Simulation summary

crystal & space group & system & theory & remark & result \\
\hline
wurtzite ZnO & P6$_{3}$mc & vanadium substitutional on zinc, spin state with total moment 0 μB for defect charge +3 and 1 μB for defect charge +2 & DD-r²SCAN & such values missed their lab check & vertical emission energy if radiative (electron capture at charge +3) 1.20 eV; vertical photoionization energy (hole release from charge +3) 2.14 eV \\
β-Ga$_{2}$O$_{3}$ & C2/m & lithium-hydrogen pair (Li$_{\mathrm{Ga}}$–H$_{\mathrm{i}}$), at the Ga site with 4 O neighbors (average distance 1.84 Å), spin moment 1 μB in the 0 charge state and 0 μB in the -1 charge state & r²SCAN & such energies were too low in their lab check & vertical emission energy if radiative (electron capture at charge 0) 1.27 eV \\
3C-SiC & F-43m & interstitial Si, net spin 1 μB at charge +3 and 2 μB at charge +2 & DD-r²SCAN & the spin is unsure; depends on the cell's size; such values missed their lab check & vertical emission energy if radiative (electron capture at charge +3) 0.52 eV; vertical photoionization energy (electron release from charge +2) 0.80 eV; vertical emission energy if radiative (hole capture at charge +2) 1.81 eV; vertical photoionization energy (hole release from charge +3) 2.08 eV \\
wurtzite GaN & P63mc & Zn on Ga's site next to a vacancy of N, net spin 1 μB at charge +1 and 0 μB at charge 0 & HSE06 & one charge is never the lowest (negative U); such energies were too low in their lab check & vertical emission energy if radiative (electron capture at charge +1) 1.40 eV; vertical photoionization energy (electron release from charge 0) 3.20 eV; vertical photoionization energy (hole release from charge +1) 1.81 eV \\
rutile TiO$_{2}$ & - & gold substitutional on titanium (AuTi), total magnetization 1 μB (charge 0) and 0 μB (charge -1), defect in a metastable atomic configuration at charges 0 and -1 & HISS & one charge is never the lowest (negative U); depends on the cell's size; a lower state was found; such values missed their lab check & vertical emission energy if radiative (electron capture at charge 0) 1.02 eV; vertical photoionization energy (electron release from charge -1) 3.47 eV \\
HfZrO$_{4}$ & Pc & tungsten-hydrogen pair (W$_{\mathrm{Hf}}$–H$_{\mathrm{i}}$), spin-polarized, total moment 1 μB at charge state +2 and 2 μB at charge state +1, not the lowest-energy structure but a metastable one at charge state +1 & HSE06 & the pair isn't bound at some charges; such energies were too low in their lab check & vertical emission energy if radiative (electron capture at charge +2) 1.38 eV; vertical photoionization energy (electron release from charge +1) 3.25 eV \\
2H-AlN & - & yttrium substitutional on aluminum (YAl), spin state with total moment 1 μB for defect charge +1 and 0 μB for defect charge 0 & HSE06 & such energies were too low in their lab check & vertical emission energy if radiative (electron capture at charge +1) 4.69 eV; vertical photoionization energy (hole release from charge +1) 0.90 eV \\
diamond cubic Si & - & germanium-platinum pair (GeSi–PtSi), spin state with total moment 1 μB for defect charge +1 and 0 μB for defect charge 0 & r²SCAN & the spin is unsure; the pair isn't bound at some charges; such energies were too low in their lab check & vertical emission energy if radiative (electron capture at charge +1) 0.38 eV; vertical photoionization energy (electron release from charge 0) 0.64 eV; vertical emission energy if radiative (hole capture at charge 0) 0.13 eV; vertical photoionization energy (hole release from charge +1) 0.39 eV \\